Calculated properties

[MACE-MPA-0 (machine-learned potential)] Y₂ScTiO₆ (space group I4/m): lowest optical phonon at the zone centre (negative if imaginary) = -193.1 cm⁻¹
[DFT (PBE)] NaSrIn₃P₄ (space group P-43m): lowest optical phonon at the zone centre (negative if imaginary) = 65.17 cm⁻¹